Simulation summary

gas-phase reaction Mo(CH2CHCH2)4 + HCl → Mo(CH2CHCH2)3Cl + CH3CHCH2 | transition-state theory with Eckart tunneling on r²SCAN-D4//ωB97X-D3(BJ) (remark: the same calculation in ωB97M-V missed its lab check on rates) | log10 of the rate constant in cm³ molecule⁻¹ s⁻¹ (100 °C, high-pressure limit) -22.3 | log10 of the rate constant in cm³ molecule⁻¹ s⁻¹ (200 °C, high-pressure limit) -20.3 | log10 of the rate constant in cm³ molecule⁻¹ s⁻¹ (300 °C, high-pressure limit) -19.0 | log10 of the rate constant in cm³ molecule⁻¹ s⁻¹ (400 °C, high-pressure limit) -18.0
α-Ga2O3 [R-3c], Ba on Ga's site | HSE (remark: this charge state isn't settled) | distance from the Ba atom to its nearest neighbour, O (charge +2) 2.33 Å | displacement of the Ba atom from the lattice site (charge +2) 0.68 Å | distance from the Ba atom to its nearest neighbour, O (charge +1) 2.31 Å | displacement of the Ba atom from the lattice site (charge +1) 0.57 Å | distance from the Ba atom to its nearest neighbour, O (charge 0) 2.29 Å | displacement of the Ba atom from the lattice site (charge 0) 0.57 Å
reaction Sc(Me-amd)3* → Sc(Me-amd)2* + Me-amd* on Al/Sc-terminated Al3Sc(111) precovered with 6.9 CH3 per nm², 2.03 nm² cell, Me-amd: N,N'-dimethylacetamidinate | RPBE//rev-vdW-DF2 (remark: the layer rearranges into a higher form than its reference, and a lower one may exist; no saddle, and the path may rise further) | energy of the proposed path's top relative to the gas-phase reactant 4.25 eV
solution equilibrium [Sc(C3H2O4)(H2O)4]^+ + H2O <=> [Sc(C3H2O4)(OH)(H2O)4] + H^+ (water as solvent), ligand, in any protonation state: malonate | ωB97M-V/SMD//B3LYP-D4 with no outer waters and a literature proton hydration energy (remark: this method missed its lab check; the method's mean absolute error on like measurements is 4.1 log units) | pKa at 25 °C 4.2 | standard Gibbs energy of reaction at 25 °C 23.8 kJ/mol
OH-containing amorphous SiO2 (OH/Si molar ratio 1/6, cell composition Si36O75H6), one NO molecule, most favorable site in one cell, center to nearest glass atom 3 Å before insertion, shortest contact after insertion 3.00 Å for N–O, no thermal motion | r²SCAN+rVV10 (remark: the glass is a bond-switching model; the search can miss sites where the gas takes an electron or reacts) | Bader charge of the molecule -0.01 e | share of the free molecule's spin that stays on it 0.97 | bond length in the molecule 1.164 Å | largest displacement of an atom of the glass 0.97 Å | strain energy of the glass 0.02 eV
C [Fd-3m], Be on C's site next to Mg on C's site, charge -1, spin 1/2, about Cs symmetry | PBEsol on HSE06 geometries | net spin on all the Be atoms 0.00 electrons | net spin on all the C atoms 0.94 electrons | net spin on all the Mg atoms 0.05 electrons
elementary step cyclo[CH(O)CHCHCH2CHCH]* + O* -> cyclo[CH(O)CHCHCHCHCH]* + OH* on the Rh(100) surface | rev-vdW-DF2 (remark: not checked against measurements) | reaction energy (each species adsorbed separately) -0.45 eV
HfZrO4 [Pc], N on O's site next to W on Hf's site, polar orthorhombic phase, Hf and Zr in alternate (001) planes, charge -1, spin 1, on the O site with 2 Hf and 2 Zr at a mean 2.19 Å, about C1 symmetry | PBEsol on HSE06 geometries | net spin on all the Hf atoms 0.06 electrons | net spin on all the N atoms 0.08 electrons | net spin on all the O atoms 0.39 electrons | net spin on all the W atoms 1.33 electrons | net spin on all the Zr atoms 0.14 electrons
In-Ga-Zn oxide (amorphous, 1:2:1 metal atomic ratio), O atom (bonded to 2 In, 1 Ga and 1 Zn; to 1 In, 1 Ga and 1 Zn without the defect; 2.70 Å from the defect) at interstitial H (charge -1; as H on metal; nearest metals Zn at 1.6 Å, Ga at 1.8 Å, Ga at 2.6 Å, Ga at 3.2 Å and In at 3.2 Å) | HSE06 on r²SCAN geometries (remark: such values missed their lab check; a learned potential made the glass; usually not the lowest form at this charge; includes a lasting rearrangement of the glass) | quadrupole coupling C_Q of ¹⁷O 6.65 MHz
Co [Fm-3m], free-standing 3 nm thick (111) film, 15 atomic layers | RPBE on rescaled PBEsol geometries (remark: this method missed its lab check on elements' work functions) | work function 4.81 eV
4H-SiC(0001), with one H on each top Si atom, one impact of a neutral 25 eV Ar atom, incident along the normal, aimed at a point 0.1 Å from the highest Si atom, on a line that passes 0.10 Å from H 1.5 Å above the top and 0.10 Å from Si at the top, slab at 0 K, depths below the host's highest atom, negative above it | r²SCAN molecular dynamics (remark: one trajectory, not a mean) | kinetic energy of the projectile (at 1.2 fs) 25.01 eV | kinetic energy of the projectile (at 7.1 fs) 24.87 eV | kinetic energy of the projectile (at 13 fs) 23.86 eV | kinetic energy of the projectile (at 19 fs) 19.44 eV | kinetic energy of the projectile (at 22.4 fs) 14.71 eV | kinetic energy of the projectile (at 26.5 fs) 10.78 eV
H3O⁺-mediated hydrolysis of the Si–C bond of the SiC or SiCO model cluster Si(OH)3-CH2Si(OH)3 in water, 3 extra explicit H2O, [etchant] = 1 M, dissociative mechanism | LC-ωPBE-D3(BJ)/SMD//B3LYP-D4 (remark: this method missed its lab check; the change with temperature is unreliable; probably too high, as the hydronium must stay beside the bond) | log10 of the Eyring rate per bond in s⁻¹ (80 °C, 1 mol/L of etchant) -13.4 | log10 of the Eyring rate per bond in s⁻¹ (160 °C, 1 mol/L of etchant) -10.5
In-Ga-Zn oxide (amorphous, 2:1:3 metal atomic ratio), Ga atom (bonded to 4 O; 2.42 Å from the defect) at interstitial H (charge -1; as a hydroxyl; nearest metals Zn at 2.4 Å, Ga at 2.4 Å, Zn at 2.4 Å, Zn at 2.7 Å and Ga at 3.1 Å) | r²SCAN (remark: such values missed their lab check; a learned potential made the glass; it may ionize in a larger cell; metals trap two of the electrons, and in HSE06 such forms are almost never as stable as charge +1) | quadrupole coupling C_Q of ⁷¹Ga 24.6 MHz | field-gradient asymmetry η 0.85
initially clean Mo(100) with 5.1 N atoms added per nm², recoil ejection of Mo from the surface, kick along the outward normal to Mo, 9 Mo-Mo and 2 Mo-N bonds to the surface, 0.44 Å below the highest atom, 0.79 nm² cell at 0 K, one trajectory at 7.589 eV recoil | r²SCAN molecular dynamics | kinetic energy of the Mo along the normal (at 14.81 fs) 6.25 eV | kinetic energy of the Mo along the normal (at 28.15 fs) 4.87 eV | kinetic energy of the Mo along the normal (at 47.8 fs) 3.16 eV | kinetic energy of the Mo along the normal (at 70.25 fs) 1.83 eV | kinetic energy of the Mo along the normal (at 98.32 fs) 1.07 eV | kinetic energy of the Mo along the normal (at 137.62 fs) 0.61 eV
amorphous SrTiO3, reaction Sr-O + H2 → Sr-H + H-O of one molecule with one Sr-O bond, at one 2.54 Å bond picked for a low transition state, with the attacked Sr bonded to 7 O, and the leaving O to 1 Ti and 3 Sr at angles of 100°, 104° and 146° to the bond | rev-vdW-DF2 on r²SCAN+rVV10 geometries (remark: not checked against measurements; a learned potential made the glass; other bonds change too; the search is unsure in glasses with a metal) | energy of the molecule beside the bond before it reacts (relative to the free gas and the empty glass) 0.11 eV
the reaction HCOOH* → HCO* + OH* on Ir(111) precovered with 1.2 (EtCp) per nm², 1.61 nm² cell | optB88-vdW//rev-vdW-DF2 (remark: the same calculation in rev-vdW-DF2 missed its lab check on clean surfaces' barriers; the clean surface's cell may differ in width) | energy of the transition state less that on the clean surface, both relative to the gas -0.04 eV
Pca2₁ Hf0.5Zr0.5O2 with 3.12% Ba on cation sites, compensated by vacancies on 1.56% of O sites, lattice-matched to the polar phase's (001) plane under +3% biaxial strain, own minimum-energy orientation, cation disorder from a single Zr16Hf15BaO63 SQS | GGA-PBEsol (remark: not checked against measurements) | calculated band gap (counting any defect levels) 3.80 eV
B_i at the (111) twin boundary in NiSi (MnP structure), solute concentration per unit boundary area: 2.63 nm⁻² | r²SCAN | shortest B-Ni distance 2.02 Å | shortest B-Si distance 2.11 Å | Bader charge of the B solute -0.74 e | expansion normal to the boundary, relative to the clean one 0.12 Å
amorphous In-Ga oxide (In:Ga = 3:1), In atom (bonded to 6 O and 1 H; to 6 O without the defect; 2.07 Å from the defect) at an O vacancy holding two H (charge +2; as one H on metal and a hydroxyl; the missing O was bonded to 3 In and 1 Ga; nearest metals In at 2.1 Å, Ga at 2.2 Å, In at 2.2 Å, In at 2.5 Å and In at 3.4 Å) | HSE06 on r²SCAN geometries (remark: such values missed their lab check, which had only other elements; a learned potential made the glass) | quadrupole coupling C_Q of ¹¹⁵In -62 MHz
low quartz (silicon dioxide), Mg_Si–Zr_Si pair, charge -2, atom: Zr with 4 O at 1.84 to 2.00 Å, part of the defect | HSE06 ΔSCF on r²SCAN geometries (remark: such values missed their lab check, which had only other elements) | core-level Zr 3d binding-energy shift (relative to Zr on Si's site at charge 0) -2.59 eV
hafnium mononitride [Fm-3m], vacancy-mediated migration of chromium, Hf sublattice, paired with V_Hf, rich limits at the elemental references or the onset of spontaneous vacancy formation, other compounds not considered | r²SCAN (remark: this method missed its lab check; diffusion in real samples may be far faster) | activation energy of diffusion with equilibrium vacancies (Hf-rich) 4.41 eV | activation energy of diffusion with equilibrium vacancies (N-rich) 3.53 eV
the reactant complex of the gas-phase abstraction Zn(CH3)2 + Cl → Zn(CH2)(CH3) + HCl, doublet | r²SCAN-D4//ωB97X-D3(BJ) (remark: not checked against measurements) | enthalpy at 298 K relative to the separated reactants -189.6 kJ/mol
amorphous HfO2 on amorphous In2O3, O atom (bonded to 1 H at 0.97 Å and 2 In at 2.10 to 2.22 Å; bonded to the added H; 5.8 Å into the amorphous In2O3 from the interface) at an O vacancy with added 2 H (charge +4; 5.2 Å into the amorphous In2O3 from the interface) in a stack | PBEsol ΔSCF on HSE06 geometries (remark: atoms' shifts narrowly missed their lab check; one small model of the interface; includes a wider rearrangement of the stack; an unsure alignment; the passivant doesn't stay bonded at the defect) | core-level O 1s binding-energy shift (relative to the mean line inside the amorphous In2O3 without the defect) 1.62 eV | initial-state part of the O 1s shift (relative to the mean line inside the amorphous In2O3 without the defect) 0.87 eV | final-state (screening) part of the O 1s shift (relative to the mean line inside the amorphous In2O3 without the defect) 0.75 eV
pristine rutile SnO2(110), surface O atom (bonded to H and 2 Sn; level with the adsorbate-free surface's top heavy atom) beside reacted HCOOH (split into CHO2 (on Sn) and H (on O)), coverage = 0.78/nm2 | HSE06 ΔSCF on r²SCAN+rVV10 geometries (remark: its lab check passed, but had no case like this; other products may be lower) | core-level O 1s binding energy (from the vacuum level of the adsorbate-free surface, calibrated to one measured line) 538.78 eV | core-level O 1s binding-energy shift (relative to the substrate's own line) 1.78 eV